{"formula": "gas-phase ligand exchange TiCpCl3 + Al(CH3)3 → Ti(CH3)Cl3 + Al(CH3)2Cp", "xc": "PW6B95-D3(BJ)//ωB97X-D3(BJ)", "remark": "not checked against measurements; a lower saddle may exist", "singlet TS enthalpy at 298 K with respect to the isolated reactants (step 1 of 2) [kJ/mol]": 132.8}
{"formula": "rutile GeO2", "sg": "P42/mnm", "case": "Sc on Ge's site, charge 0, spin 1/2, about Cs symmetry, nucleus: O with 3 Ge at 1.89 to 1.91 Å, 2.61 Å from the atom with the most spin, mean of 2 alike", "xc": "PBEsol on HSE06 geometries", "Fermi contact hyperfine coupling a_iso of ¹⁷O [MHz]": -2.40, "¹⁷O dipolar hyperfine coupling T (A∥ = a_iso + 2T) [MHz]": -6.80, "electric quadrupole interaction constant eQV_zz/h of O-17 [MHz]": 7.01, "∫(ρ↑ − ρ↓) dV over the atom's Voronoi cell [electrons]": 0.041}
{"formula": "hydroxylated α-cristobalite SiO2(101) (single silanols, 4.9 OH/nm²)", "case": "band of the torsion of OH bonded to Mo (the lower in wavenumber of 2 such; one mode per cell) at the reacting site after the step O-MoCl3(OH)* + H2O → O-MoCl2(OH)2* + HCl (earlier: MoCl5 binds at O-H and loses Cl as HCl, then H2O replaces the grafted group's Cl with OH, releasing HCl), in-plane cell area of 1.6 nm²", "xc": "rev-vdW-DF2", "remark": "such values missed their lab check in r2SCAN+rVV10; the product may have lower forms", "ω_harm [cm⁻¹]": 466}
{"formula": "Hf(OH)3Cl···H2O precursor complex on the gas-phase protolysis pathway to Hf(OH)4 + HCl", "case": "singlet state", "xc": "ωB97X-D3(BJ)", "S_rel (298 K, 1 bar, separated reactants as zero) [J/(mol K)]": -143.0, "net charge of the first reactant fragment from Hirshfeld population analysis [e]": -0.17}